Computed values

1. B2AsN in P-4m2: DFT-HSE06 mixing energy relative to BN and BAs in the F4̄3m structure 774.9 meV/atom